Relaxed structures from a DFT study of an adlayer of EtCp on Co/Si-terminated CoSi2(110)

They can include metastable forms and reference structures, such as a clean host or a free molecule. Learned potentials proposed many of the starting structures, and made any amorphous part.

A slab (C28Co30H36Si60), relaxed in rev-vdW-DF2 with the first 54 atoms held:
154
Lattice="11.3475 0 0 -3.7825 10.6985 0 0 0 27.5" pbc="T T F"
Co 0 0 6
Si 6.935 0.446 6
Si 9.456 1.337 6
Co 5.043 1.783 6
Si 0.63 2.229 6
Si 3.152 3.12 6
Co -1.261 3.566 6
Si 5.674 4.012 6
Si 8.195 4.904 6
Co 3.783 5.349 6
Si -0.63 5.795 6
Si 1.891 6.687 6
Co -2.522 7.132 6
Si 4.413 7.578 6
Si 6.935 8.47 6
Co 2.522 8.915 6
Si -1.891 9.361 6
Si 0.63 10.253 6
Si 1.261 0.446 7.891
Co 8.195 0.892 7.891
Si 3.783 1.337 7.891
Si 6.304 2.229 7.891
Co 1.891 2.675 7.891
Si 8.826 3.12 7.891
Si 0 4.012 7.891
Co 6.935 4.458 7.891
Si 2.522 4.904 7.891
Si 5.043 5.795 7.891
Co 0.63 6.241 7.891
Si 7.565 6.687 7.891
Si -1.261 7.578 7.891
Co 5.674 8.024 7.891
Si 1.261 8.47 7.891
Si 3.782 9.361 7.891
Co -0.63 9.807 7.891
Si 6.304 10.253 7.891
Co 0 0 9.783
Si 6.935 0.446 9.783
Si 9.456 1.337 9.783
Co 5.043 1.783 9.783
Si 0.63 2.229 9.783
Si 3.152 3.12 9.783
Co -1.261 3.566 9.783
Si 5.674 4.012 9.783
Si 8.195 4.904 9.783
Co 3.783 5.349 9.783
Si -0.63 5.795 9.783
Si 1.891 6.687 9.783
Co -2.522 7.132 9.783
Si 4.413 7.578 9.783
Si 6.935 8.47 9.783
Co 2.522 8.915 9.783
Si -1.891 9.361 9.783
Si 0.63 10.253 9.783
Si 1.266 0.497 11.627
Si 6.304 2.253 11.638
Si 8.802 3.131 11.628
Co 6.933 4.48 11.626
Si -1.25 7.538 11.649
Si 3.773 9.35 11.626
Co 8.195 0.884 11.683
Si 3.818 1.361 11.72
Co 1.939 2.717 11.738
Si -0.039 3.998 11.738
Si 2.608 4.93 11.736
Si 5.045 5.776 11.683
Co 0.665 6.221 11.744
Si 7.585 6.684 11.694
Co 5.648 7.999 11.669
Si 1.281 8.457 11.698
Co -0.631 9.806 11.716
Si 6.31 10.247 11.664
Si -2.045 9.304 13.294
Si 6.874 0.408 13.365
Si 9.553 1.337 13.448
Si 4.33 7.609 13.405
Si 0.575 2.19 13.489
Si 3.272 3.218 13.542
Si 5.776 3.972 13.481
Si -0.742 5.789 13.509
Si 6.806 8.444 13.512
Si 0.602 10.258 13.48
Co 9.99 3.535 13.587
Si 8.183 4.928 13.561
Si 1.996 6.636 13.551
Co 8.751 7.178 13.637
Co 2.538 8.925 13.627
Co 7.555 10.65 13.564
Co 5.13 1.796 13.66
Co 4.098 5.443 13.816
C 2.243 3.933 15.074
C 1.669 5.422 15.073
C 1.019 3.004 15.178
C 0.136 5.298 15.178
C -2.587 10 15.226
H 5.91 6.177 15.31
C -2.085 8.524 15.258
C 3.005 10.163 15.33
C 6.379 0.96 15.383
C -0.25 3.833 15.353
C 0.636 10.276 15.444
C 4.929 0.997 15.541
C 6.893 8.542 15.5
C 1.825 9.347 15.509
C 7.335 9.975 15.493
H 1.837 0.092 15.615
C 8.128 7.669 15.585
C 4.956 5.835 15.735
H -1.105 8.311 15.69
H 3.987 9.92 15.743
H 7.268 2.889 15.847
H 8.367 1.544 15.878
H 1.146 2.247 15.973
H 2.873 3.828 15.968
H -0.258 5.938 15.986
H 2.068 5.919 15.97
H 10.623 0.024 16.119
H 6.037 8.267 16.118
H 1.801 8.44 16.118
H -0.221 10.023 16.069
H 4.445 1.708 16.219
C 7.341 1.837 16.158
H 5.585 3.734 16.295
H 3.985 7.817 16.283
H 7.501 5.827 16.545
H 10.148 2.394 16.634
C -1.032 3.485 16.616
H 9.315 3.945 16.595
C 5.064 4.642 16.585
H -2.117 6.157 16.609
C 4.235 6.801 16.584
C 8.241 6.63 16.68
C 7.158 1.697 17.672
C 4.417 4.862 17.771
C 3.894 6.216 17.781
H 0.709 3.449 17.95
C -0.297 3.896 17.902
H 7.258 0.648 17.993
H 6.166 2.052 17.989
H -0.175 4.989 17.966
C 8.06 7.248 18.075
H 2.78 8.824 18.128
H 7.914 2.291 18.207
H 7.051 7.671 18.194
H -2.552 8.048 18.258
H 4.32 4.155 18.598
H -0.855 3.57 18.793
H 2.058 6.508 18.847
H 8.19 6.479 18.852
C 3.121 6.813 18.921
C 3.204 8.337 19.018
H 4.252 8.665 19.109
H 3.482 6.364 19.863
H 2.652 8.71 19.893

A slab (C28Co30H36Si60), relaxed in rev-vdW-DF2 with the first 54 atoms held:
154
Lattice="11.3475 0 0 -3.7825 10.6985 0 0 0 27.5" pbc="T T F"
Co 0 0 6
Si 6.935 0.446 6
Si 9.456 1.337 6
Co 5.043 1.783 6
Si 0.63 2.229 6
Si 3.152 3.12 6
Co -1.261 3.566 6
Si 5.674 4.012 6
Si 8.195 4.904 6
Co 3.783 5.349 6
Si -0.63 5.795 6
Si 1.891 6.687 6
Co -2.522 7.132 6
Si 4.413 7.578 6
Si 6.935 8.47 6
Co 2.522 8.915 6
Si -1.891 9.361 6
Si 0.63 10.253 6
Si 1.261 0.446 7.891
Co 8.195 0.892 7.891
Si 3.783 1.337 7.891
Si 6.304 2.229 7.891
Co 1.891 2.675 7.891
Si 8.826 3.12 7.891
Si 0 4.012 7.891
Co 6.935 4.458 7.891
Si 2.522 4.904 7.891
Si 5.043 5.795 7.891
Co 0.63 6.241 7.891
Si 7.565 6.687 7.891
Si -1.261 7.578 7.891
Co 5.674 8.024 7.891
Si 1.261 8.47 7.891
Si 3.782 9.361 7.891
Co -0.63 9.807 7.891
Si 6.304 10.253 7.891
Co 0 0 9.783
Si 6.935 0.446 9.783
Si 9.456 1.337 9.783
Co 5.043 1.783 9.783
Si 0.63 2.229 9.783
Si 3.152 3.12 9.783
Co -1.261 3.566 9.783
Si 5.674 4.012 9.783
Si 8.195 4.904 9.783
Co 3.783 5.349 9.783
Si -0.63 5.795 9.783
Si 1.891 6.687 9.783
Co -2.522 7.132 9.783
Si 4.413 7.578 9.783
Si 6.935 8.47 9.783
Co 2.522 8.915 9.783
Si -1.891 9.361 9.783
Si 0.63 10.253 9.783
Si 5.104 5.81 11.513
Si 1.266 0.493 11.624
Co 8.202 0.938 11.61
Si -1.234 7.566 11.618
Si 3.801 1.354 11.699
Si 6.265 2.196 11.717
Si 8.854 3.144 11.687
Si 0.013 3.993 11.685
Si 2.659 4.913 11.743
Co 0.69 6.215 11.746
Si 7.587 6.697 11.692
Co 5.649 8.023 11.655
Si 1.313 8.413 11.674
Si 3.748 9.395 11.662
Co -0.622 9.791 11.716
Si 6.28 10.291 11.658
Co 1.949 2.704 11.767
Co 6.885 4.432 11.85
Si -2.062 9.341 13.3
Si 0.781 10.212 13.324
Si -0.722 5.854 13.412
Si 4.311 7.695 13.404
Si 7.04 0.435 13.476
Si 9.448 1.395 13.535
Si 0.573 2.127 13.506
Si 8.313 4.987 13.457
Co 4.284 5.468 13.504
Si 6.835 8.469 13.454
Co 7.506 10.663 13.543
Si 3.292 3.294 13.591
Si 2.098 6.451 13.613
Co 5.06 1.609 13.682
Co -1.217 3.651 13.668
Co -2.544 7.199 13.67
Co 2.522 8.884 13.685
Si 5.725 3.718 13.756
H 6.282 6.301 14.724
C 2.182 3.788 15.123
C -0.022 4.945 15.11
C 1.505 5.219 15.069
C 5.636 5.588 15.238
C -2.741 10.058 15.248
C 4.325 0.072 15.278
C 1.032 2.783 15.263
C -2.157 8.623 15.279
C 1.114 9.346 15.266
H 0.464 8.483 15.393
C 6.819 8.504 15.438
H 3.278 0.235 15.51
C -0.267 3.521 15.465
C 7.181 9.959 15.455
C 8.1 7.703 15.592
H 1.614 0.16 15.71
H 7.302 4.11 15.658
C 6.223 4.308 15.715
H -0.579 5.616 15.786
H -1.216 8.491 15.811
C 5.338 0.88 15.93
C 2.396 9.432 15.931
H 1.224 2.005 16.019
H 2.847 3.739 15.999
H 1.753 5.752 16.008
H 5.943 8.184 16.006
C 4.587 5.915 16.131
H 3.981 6.819 16.086
H 6.62 10.679 16.051
H 8.374 0.799 16.218
H 5.157 1.897 16.263
H 2.937 8.57 16.314
C 6.405 0.069 16.358
H 9.26 3.682 16.619
H 10.047 2.106 16.695
C -1.103 3.189 16.684
H -2.134 6.267 16.743
H 7.466 6.026 16.803
C 8.248 6.796 16.794
C 5.512 3.994 16.926
C 7.642 0.57 17.024
C 4.512 4.935 17.159
H 7.433 1.54 17.507
H 5.764 3.177 17.6
H 4.765 9.35 17.553
H 2.51 5.075 17.891
C -0.403 3.592 17.992
H -0.236 4.681 18.035
C 4.486 10.302 18.03
H 0.577 3.098 18.088
C 8.169 7.594 18.107
H 7.205 8.118 18.194
H -2.378 8.349 18.166
C 3.532 4.957 18.298
H 9.184 0.031 18.469
H 3.378 2.805 18.612
H 3.788 10.075 18.85
H -1.011 3.311 18.866
H 3.706 5.864 18.905
H 8.267 6.923 18.974
C 3.574 3.721 19.193
H 4.556 3.606 19.676
H 2.816 3.786 19.987

A slab (C35Co30H45Si60), relaxed in rev-vdW-DF2 with the first 54 atoms held:
170
Lattice="11.3475 0 0 -3.7825 10.6985 0 0 0 27.5" pbc="T T F"
Co 0 0 6
Si 6.935 0.446 6
Si 9.456 1.337 6
Co 5.043 1.783 6
Si 0.63 2.229 6
Si 3.152 3.12 6
Co -1.261 3.566 6
Si 5.674 4.012 6
Si 8.195 4.904 6
Co 3.783 5.349 6
Si -0.63 5.795 6
Si 1.891 6.687 6
Co -2.522 7.132 6
Si 4.413 7.578 6
Si 6.935 8.47 6
Co 2.522 8.915 6
Si -1.891 9.361 6
Si 0.63 10.253 6
Si 1.261 0.446 7.891
Co 8.195 0.892 7.891
Si 3.783 1.337 7.891
Si 6.304 2.229 7.891
Co 1.891 2.675 7.891
Si 8.826 3.12 7.891
Si 0 4.012 7.891
Co 6.935 4.458 7.891
Si 2.522 4.904 7.891
Si 5.043 5.795 7.891
Co 0.63 6.241 7.891
Si 7.565 6.687 7.891
Si -1.261 7.578 7.891
Co 5.674 8.024 7.891
Si 1.261 8.47 7.891
Si 3.782 9.361 7.891
Co -0.63 9.807 7.891
Si 6.304 10.253 7.891
Co 0 0 9.783
Si 6.935 0.446 9.783
Si 9.456 1.337 9.783
Co 5.043 1.783 9.783
Si 0.63 2.229 9.783
Si 3.152 3.12 9.783
Co -1.261 3.566 9.783
Si 5.674 4.012 9.783
Si 8.195 4.904 9.783
Co 3.783 5.349 9.783
Si -0.63 5.795 9.783
Si 1.891 6.687 9.783
Co -2.522 7.132 9.783
Si 4.413 7.578 9.783
Si 6.935 8.47 9.783
Co 2.522 8.915 9.783
Si -1.891 9.361 9.783
Si 0.63 10.253 9.783
Si 2.491 4.894 11.615
Si 5.071 5.806 11.626
Co -0.631 9.78 11.579
Si 1.257 0.418 11.689
Si 3.77 1.311 11.665
Si 6.259 2.192 11.7
Co 1.904 2.651 11.672
Si 8.834 3.136 11.671
Si -0.017 3.992 11.675
Co 6.949 4.444 11.704
Co 0.621 6.243 11.711
Si 7.553 6.708 11.658
Si -1.295 7.58 11.689
Co 5.68 8.065 11.716
Si 1.262 8.47 11.681
Si 3.737 9.362 11.702
Si 6.309 10.298 11.675
Co 8.182 0.9 11.765
Si 5.575 3.934 13.383
Co 3.785 5.306 13.436
Si -0.726 5.796 13.441
Si 4.305 7.534 13.376
Si 6.785 0.39 13.461
Si 9.568 1.342 13.538
Si 0.607 2.287 13.497
Si 8.251 4.898 13.533
Si 1.939 6.629 13.513
Si 7.043 8.508 13.52
Si -1.851 9.377 13.532
Si 0.518 10.155 13.507
Co 0.036 0.004 13.563
Co 4.934 1.7 13.607
Si 3.11 3.148 13.57
Co 10.087 3.56 13.583
Co 8.797 7.108 13.556
Co 2.433 8.88 13.653
H 7.121 2.296 15.213
H 9.584 3.332 15.218
H 5.758 6.045 15.247
H 8.303 6.837 15.169
H 4.706 9.498 15.169
H 7.172 10.499 15.214
C 9.986 0.484 15.294
H 4.597 1.648 15.313
C 3.652 2.346 15.334
C 8.617 4.016 15.288
C 7.409 7.612 15.274
H 2.082 0.726 15.619
C 2.02 6.653 15.569
C 7.508 3.149 15.764
H 2.796 5.902 15.777
C 6.234 6.86 15.788
C 2.324 8.096 15.785
C 5.088 10.328 15.755
C 2.522 1.649 15.993
H 3.334 8.442 16.011
H 4.726 4.22 16.075
H 0.21 5.47 16.129
C 0.692 6.447 16.1
C 3.907 3.518 16.217
C 10.24 1.389 16.448
C 8.866 4.919 16.446
C 7.783 8.495 16.407
C 1.18 8.666 16.392
H -2.7 9.158 16.392
H -0.315 2.133 16.459
H -1.717 5.688 16.466
C 0.183 7.66 16.533
H 1.876 10.679 16.553
H 0.118 10.496 16.688
H -0.825 7.835 16.912
C 8.495 0.023 17.006
C 7.14 3.54 17.018
C 5.933 7.315 17.04
C 1.08 10.04 16.97
C 2.171 2.349 17.117
C 3.015 3.512 17.259
C 6.911 8.305 17.446
C 9.358 1.097 17.455
C 7.997 4.621 17.461
H 6.342 3.093 17.614
H 3.914 10.286 17.607
H 5.102 6.976 17.663
H 1.372 2.081 17.804
H 3.597 5.349 18.177
H -3.209 10.672 18.3
C 2.932 4.494 18.387
H 1.908 4.906 18.448
H -0.858 3.444 18.462
H -2.256 7.022 18.494
C 1.166 10.026 18.505
C 9.249 1.692 18.827
C 7.937 5.217 18.834
C 6.957 8.923 18.809
H 4.875 0.352 18.901
H 8.269 2.197 18.908
H -2.249 9.321 18.945
H 0.348 9.433 18.941
H 2.115 9.586 18.852
H 6.972 5.744 18.952
H 6.011 9.464 18.985
C -3.206 9.857 19.039
H -1.288 5.654 19.083
C 10.362 2.658 19.222
C 9.087 6.16 19.174
H -0.028 2.132 19.339
H 9.203 0.866 19.562
H 7.902 4.39 19.569
H 6.969 8.112 19.561
H 4.343 3.495 19.718
C 3.307 3.867 19.737
H 2.651 3.016 19.974
H -3.242 10.304 20.044
H 10.136 3.147 20.181
H 8.998 6.539 20.203
H 3.219 4.599 20.553

A slab (C35Co30H45Si60), relaxed in rev-vdW-DF2 with the first 54 atoms held:
170
Lattice="11.3475 0 0 -3.7825 10.6985 0 0 0 27.5" pbc="T T F"
Co 0 0 6
Si 6.935 0.446 6
Si 9.456 1.337 6
Co 5.043 1.783 6
Si 0.63 2.229 6
Si 3.152 3.12 6
Co -1.261 3.566 6
Si 5.674 4.012 6
Si 8.195 4.904 6
Co 3.783 5.349 6
Si -0.63 5.795 6
Si 1.891 6.687 6
Co -2.522 7.132 6
Si 4.413 7.578 6
Si 6.935 8.47 6
Co 2.522 8.915 6
Si -1.891 9.361 6
Si 0.63 10.253 6
Si 1.261 0.446 7.891
Co 8.195 0.892 7.891
Si 3.783 1.337 7.891
Si 6.304 2.229 7.891
Co 1.891 2.675 7.891
Si 8.826 3.12 7.891
Si 0 4.012 7.891
Co 6.935 4.458 7.891
Si 2.522 4.904 7.891
Si 5.043 5.795 7.891
Co 0.63 6.241 7.891
Si 7.565 6.687 7.891
Si -1.261 7.578 7.891
Co 5.674 8.024 7.891
Si 1.261 8.47 7.891
Si 3.782 9.361 7.891
Co -0.63 9.807 7.891
Si 6.304 10.253 7.891
Co 0 0 9.783
Si 6.935 0.446 9.783
Si 9.456 1.337 9.783
Co 5.043 1.783 9.783
Si 0.63 2.229 9.783
Si 3.152 3.12 9.783
Co -1.261 3.566 9.783
Si 5.674 4.012 9.783
Si 8.195 4.904 9.783
Co 3.783 5.349 9.783
Si -0.63 5.795 9.783
Si 1.891 6.687 9.783
Co -2.522 7.132 9.783
Si 4.413 7.578 9.783
Si 6.935 8.47 9.783
Co 2.522 8.915 9.783
Si -1.891 9.361 9.783
Si 0.63 10.253 9.783
Si 3.78 1.328 11.633
Co 0.629 6.221 11.562
Si 1.257 0.414 11.66
Co 8.203 0.891 11.708
Si 6.306 2.251 11.655
Co 1.905 2.676 11.699
Si 8.8 3.156 11.658
Si -0.024 4.017 11.664
Si 2.52 4.903 11.681
Si 4.96 5.79 11.741
Si 7.571 6.721 11.675
Si -1.27 7.556 11.689
Si 1.256 8.465 11.657
Si 3.745 9.33 11.702
Co -0.602 9.789 11.681
Si 6.302 10.258 11.659
Co 6.907 4.5 11.756
Co 5.66 8.02 11.767
Si 6.833 0.403 13.4
Si 0.526 2.189 13.365
Si 1.767 6.67 13.439
Si 9.524 1.327 13.534
Co 5.045 1.766 13.491
Si 3.195 3.058 13.509
Co 10.088 3.534 13.534
Si 5.532 4.012 13.473
Si -0.59 5.821 13.501
Si 4.286 7.53 13.506
Si -1.912 9.397 13.477
Si 8.307 4.914 13.556
Co -2.492 7.113 13.568
Si 7.036 8.437 13.57
Co 2.435 8.866 13.588
Si 0.594 10.29 13.634
Co 7.559 10.657 13.554
Co 3.601 5.336 13.731
H 9.688 3.253 15.154
H 1.344 4.438 15.156
H 8.48 6.882 15.221
H 2.125 8.683 15.247
H 7.068 10.344 15.152
C 10.002 0.474 15.275
C 8.787 4.033 15.285
C 7.548 7.613 15.336
H 7.135 2.467 15.379
C 2.4 4.235 15.354
H 5.974 5.976 15.44
C 1.196 9.415 15.35
H 4.504 9.674 15.433
C 2.913 2.843 15.503
H -0.415 7.825 15.61
H 2.233 1.998 15.659
C 7.685 3.248 15.9
C 6.454 6.813 15.94
C 5.074 10.466 15.914
C 3.291 5.128 16.022
C 0.109 8.675 16.042
H 1.925 6.763 16.129
H 6.217 0.434 16.184
H 0.042 1.996 16.25
C 10.504 1.37 16.349
C 4.125 2.984 16.302
H -1.233 5.578 16.303
H -2.619 9.296 16.332
C 1.604 10.448 16.34
C 9.259 4.909 16.389
C 7.922 8.569 16.413
H 3.597 7.227 16.484
H 4.768 2.151 16.569
C 4.339 4.306 16.59
C 2.847 6.433 16.634
C 8.691 0.258 17.175
C 7.532 3.65 17.192
H 5.185 4.695 17.15
C 6.207 7.282 17.199
C -0.084 9.235 17.274
C 9.734 1.224 17.469
C 8.517 4.665 17.512
C 7.126 8.362 17.508
C 0.853 10.321 17.477
H 6.801 3.258 17.903
H 5.443 6.911 17.883
H 4.127 10.655 17.875
H -0.832 8.925 18.002
H -0.181 3.531 18.147
C 2.548 6.279 18.131
H 1.804 5.486 18.303
H -1.649 7.089 18.289
H 3.05 1.732 18.458
H 2.148 7.222 18.536
H 5.522 1.198 18.616
C 4.76 0.411 18.746
H 0.752 2.128 18.716
H -0.542 5.756 18.674
H 3.451 6.011 18.701
C 9.943 1.859 18.808
C 7.126 9.142 18.788
H 6.196 9.731 18.807
H -3.399 9.877 18.765
C -0.153 2.726 18.898
C 8.69 5.269 18.869
C -1.486 6.238 18.964
H 9.046 2.446 19.066
H 7.752 5.78 19.148
C 3.439 1.034 19.213
H 2.675 0.26 19.386
H 1.359 10.443 19.543
H 9.991 1.061 19.572
H 8.809 4.458 19.611
H -0.058 3.189 19.892
H -1.361 6.625 19.987
H 6.37 7.578 20.119
C 7.176 8.327 20.085
H 3.572 1.589 20.154
H 8.131 7.803 20.208
H 7.044 8.991 20.953

A slab (C35Co30H45Si60), relaxed in rev-vdW-DF2 with the first 54 atoms held:
170
Lattice="11.3475 0 0 -3.7825 10.6985 0 0 0 27.5" pbc="T T F"
Co 0 0 6
Si 6.935 0.446 6
Si 9.456 1.337 6
Co 5.043 1.783 6
Si 0.63 2.229 6
Si 3.152 3.12 6
Co -1.261 3.566 6
Si 5.674 4.012 6
Si 8.195 4.904 6
Co 3.783 5.349 6
Si -0.63 5.795 6
Si 1.891 6.687 6
Co -2.522 7.132 6
Si 4.413 7.578 6
Si 6.935 8.47 6
Co 2.522 8.915 6
Si -1.891 9.361 6
Si 0.63 10.253 6
Si 1.261 0.446 7.891
Co 8.195 0.892 7.891
Si 3.783 1.337 7.891
Si 6.304 2.229 7.891
Co 1.891 2.675 7.891
Si 8.826 3.12 7.891
Si 0 4.012 7.891
Co 6.935 4.458 7.891
Si 2.522 4.904 7.891
Si 5.043 5.795 7.891
Co 0.63 6.241 7.891
Si 7.565 6.687 7.891
Si -1.261 7.578 7.891
Co 5.674 8.024 7.891
Si 1.261 8.47 7.891
Si 3.782 9.361 7.891
Co -0.63 9.807 7.891
Si 6.304 10.253 7.891
Co 0 0 9.783
Si 6.935 0.446 9.783
Si 9.456 1.337 9.783
Co 5.043 1.783 9.783
Si 0.63 2.229 9.783
Si 3.152 3.12 9.783
Co -1.261 3.566 9.783
Si 5.674 4.012 9.783
Si 8.195 4.904 9.783
Co 3.783 5.349 9.783
Si -0.63 5.795 9.783
Si 1.891 6.687 9.783
Co -2.522 7.132 9.783
Si 4.413 7.578 9.783
Si 6.935 8.47 9.783
Co 2.522 8.915 9.783
Si -1.891 9.361 9.783
Si 0.63 10.253 9.783
Si 3.756 1.342 11.644
Si 2.492 4.901 11.632
Co 0.61 6.228 11.578
Si 1.26 0.415 11.671
Co 8.197 0.89 11.729
Si 6.302 2.243 11.657
Co 1.896 2.678 11.71
Si 8.816 3.141 11.669
Si -0.029 4.018 11.673
Co 6.938 4.482 11.742
Si 5.038 5.81 11.651
Si 7.563 6.722 11.679
Si -1.276 7.559 11.696
Co 5.673 8.057 11.741
Si 1.252 8.445 11.67
Si 3.737 9.337 11.693
Co -0.598 9.786 11.678
Si 6.308 10.283 11.668
Si 6.795 0.36 13.38
Si 0.531 2.205 13.387
Si 5.505 3.962 13.423
Si 4.26 7.558 13.427
Si 9.533 1.329 13.546
Co 5.011 1.735 13.475
Si 8.306 4.91 13.541
Co 3.724 5.362 13.455
Si -0.595 5.811 13.509
Si 1.807 6.572 13.501
Si 7.042 8.458 13.54
Si -1.905 9.397 13.503
Co 10.093 3.542 13.554
Co -2.496 7.113 13.568
Co 2.409 8.84 13.607
Co 7.572 10.67 13.566
Si 3.136 3.11 13.654
Si 0.547 10.276 13.675
H 7.224 2.295 15.168
H 9.689 3.345 15.205
H 5.829 5.94 15.203
H 8.36 6.858 15.201
H 7.099 10.381 15.179
C 9.985 0.458 15.285
C 8.707 4.016 15.281
C 7.425 7.578 15.291
H 2.08 8.614 15.274
H 4.547 9.583 15.337
C 1.166 9.359 15.365
H 2.228 1.8 15.64
C 2.712 2.79 15.605
H -0.431 7.76 15.637
C 7.621 3.123 15.751
H 0.934 4.199 15.802
C 6.267 6.769 15.755
C 5.057 10.394 15.852
C 1.964 3.976 16.079
C 0.069 8.633 16.053
H 6.165 0.399 16.177
H 4.808 2.151 16.182
C 4.032 2.907 16.261
C 1.552 10.414 16.336
C 10.399 1.356 16.398
H -0.085 2.018 16.355
C 7.727 8.467 16.448
C 8.966 4.904 16.452
H -1.604 5.667 16.47
H -2.776 9.154 16.472
H 2.504 6.88 16.792
C 2.796 4.754 16.854
C 7.284 3.47 17.022
C 4.074 4.086 16.95
C 5.907 7.202 16.997
C 8.595 0.151 17.113
C -0.145 9.217 17.271
C 9.576 1.156 17.473
H 4.93 4.486 17.491
C 8.111 4.571 17.47
H 0.306 5.862 17.531
C 2.474 6.054 17.53
C 6.825 8.223 17.451
C 0.781 10.315 17.463
H 6.528 2.983 17.639
H 5.069 6.832 17.584
H 4.015 10.499 17.771
H -0.89 8.898 17.997
C 1.124 6.051 18.24
H -0.562 3.553 18.281
H 3.263 6.277 18.267
H 2.94 1.708 18.374
H 5.454 1.228 18.53
H -2.187 6.95 18.493
H -3.298 10.505 18.495
C 4.693 0.449 18.704
H 0.927 7.02 18.721
C 9.654 1.785 18.829
C 7.976 5.165 18.839
C 6.746 8.798 18.833
H 0.444 2.219 18.881
H 6.99 5.662 18.898
H 5.792 9.345 18.927
H 8.704 2.313 19.025
C -0.518 2.736 19.016
H 1.096 5.261 19.006
C 3.384 1.096 19.173
C 9.072 6.146 19.238
C 7.905 9.701 19.231
H -1.304 5.643 19.314
H -2.507 9.128 19.3
H 2.652 0.335 19.473
H 6.666 7.959 19.549
H 1.305 10.512 19.52
H 9.693 0.98 19.587
H 7.926 4.342 19.576
H 3.562 1.75 20.04
H -0.524 3.181 20.023
H 8.852 6.607 20.212
H 7.729 10.164 20.213
